{"formula": "monoclinic InGaZnO4", "sg": "P2/m", "case": "complex of a Ga-on-Zn antisite defect and an In vacancy, Ga and Zn ordered in rows, charge -1, spin 1/2, on the In site with 6 O at a mean 2.19 Å, about Cs symmetry", "xc": "PBEsol on HSE06 geometries", "total spin-up minus spin-down population of the Ga atoms [electrons]": 0.00, "total spin-up minus spin-down population of the In atoms [electrons]": -0.01, "total spin-up minus spin-down population of the O atoms [electrons]": 0.95, "total spin-up minus spin-down population of the Zn atoms [electrons]": 0.06}
{"formula": "monoclinic Ga2O3", "case": "Ga vacancy, charge +1, spin 1, on the Ga site with 4 O at a mean 1.84 Å, about C1 symmetry", "xc": "PBEsol on HSE06 geometries", "remark": "a lower, rearranged state exists; the state is in doubt", "total spin-up minus spin-down population of the Ga atoms [electrons]": -0.01, "total spin-up minus spin-down population of the O atoms [electrons]": 2.01}